Calculated properties

r²SCAN run on GaCo₆MgC₂ in Fm3̄m, neutral Co(Mg), 40-atom supercell, elemental reference states finished: formation energy = 0.7 eV
DFT-LDA run on WTiSn2S8 in C2/m, neutral Sn vacancy, 24-atom cell, from the pure elements (remark: doubtful: it includes the strain energy of another functional's geometry) finished: formation energy = 3.1 eV
PET-OMAD-S (machine-learned potential) run on NbHf₈C₆ in C2/m finished: transverse speed of sound in a polycrystal = 3.050 km/s, elastic Debye temperature = 413.1 K
PET-OMat-S (machine-learned potential) run on ordered Zr₀.₅Ti₁.₅Ni₂InSb in C2 finished: shear modulus (Hill average) = 63.45 GPa, Young's modulus (Hill average) = 160.1 GPa, highest zone-centre vibration of the computed cell = 253.8 cm⁻¹, energy of mixing from Ti2Ni2InSb and Zr2Ni2InSb in the I-42d structure = 12.46 meV/atom, Poisson's ratio (Hill average) = 0.261, longitudinal speed of sound in a polycrystal = 5.204 km/s
GGA-PBEsol run on In₂PdNiSr₂ in Pmn2₁ finished: volume = 23 Å³/atom
GGA-PBEsol run on PtNi4 in I4/m, (110) surface, 8.0 Å film finished: surface energy = 2.7 J/m2
HSE12 run on Al₈Si in I4/mmm, (101)-oriented surface, film thickness 14.4 Å finished: work function = 4.2 eV
DFT-LDA run on GaIn₆PAs₆ in R3m, neutral Ga(As) (site 1 of 6), 42-atom supercell, elemental reference states (remark: doubtful: it includes the strain energy of another functional's geometry) finished: formation energy = 1.7 eV
r²SCAN run on U₂N₂Te in I4/mmm, (101)-oriented surface, film thickness 11.0 Å finished: work function = 2.3 eV
GGA-PBEsol run on AuAsO₄ in I4̄ finished: shear modulus (Hill average) = 32.04 GPa, Young's modulus (Hill average) = 79.58 GPa, elastic constant C11 = 173.0 GPa, elastic constant C12 = -32.64 GPa, elastic constant C13 = 37.75 GPa, elastic constant C33 = 54.44 GPa
MACE-MPA-0 (machine-learned potential) run on GaScO₃ in P6₃/mmc, neutral Sc(Ga), 30-atom supercell, elemental reference states finished: formation energy = -4.7 eV
r²SCAN run on Sn₂Ti₂ZrSe₁₀, Ga(Sn) in a sheet, on 1 of 6 sublattice sites finished: work function = 6.0 eV
SevenNet-0+D3(BJ) (machine-learned potential) run on K5H3F2 in C2/m, (100) surface, 11.1 Å film finished: surface energy = 0.5 J/m2
HSE run on Al₃Ga₄As₇ in P1, Sn(Al) (site 2 of 2), on 1 of 6 sublattice sites finished: calculated widest gap near the Fermi level = 1.425 eV, calculated gap between filled and empty levels = 0.000 eV
MACE-MPA-0+D3(BJ) (machine-learned potential) run on Pt₂HfS₃Se₃ in Cm finished: shear modulus (Hill average) = 20.98 GPa, Young's modulus (Hill average) = 54.60 GPa, Poisson's ratio (Hill average) = 0.301
HSE12s run on ZrLaSbO₆ in P312, (112̄0)-oriented surface, film thickness 5.4 Å finished: calculated band gap = 4.6 eV
r2SCAN+SOC run on molybdenum hemicarbide (Mo₂C) in P3̄1m finished: density of states within about 0.4 eV of the Fermi level = 0.632 states/eV per atom
HSE run on ordered Hf₁.₅Zr₆.₅WP₉ in C2, well-separated dopants finished: density of states within about 0.4 eV of the Fermi level = 0.447 states/eV per atom
r2SCAN+rVV10 run on InPd₆Mn in P4/mmm, neutral Vac(Mn), 32-atom supercell, elemental reference states finished: formation energy = 3.1 eV
vdW-DF3-opt1 run on BiPd₆Ta in P4/mmm, neutral Vac(Ta), 32-atom supercell, elemental reference states (remark: doubtful: it includes the strain energy of another functional's geometry) finished: formation energy = 1.9 eV
r²SCAN run on ordered Hf₀.₈Ti₀.₂N in I4/m, (110)-oriented surface, film thickness 19.9 Å finished: density of states within about 0.2 eV of the Fermi level = 0.406 states/eV per atom
r2SCAN+SOC run on FeZr₆Sb₂ in P6̄2m, Ti(Zr) (13-fold site), 5.56% Ti substitution finished: density of states within about 0.4 eV of the Fermi level = 0.921 states/eV per atom
SevenNet-0 (machine-learned potential) run on Ti5Fe4Ga in P4/mmm, (101) surface, 11.5 Å film finished: surface energy = 2.2 J/m2
GGA-PBEsol run on SnGa₃V₁₂ in Pmmm, neutral Va(V) (site 4 of 5), 32-atom supercell, elemental reference states finished: formation energy = 1.9 eV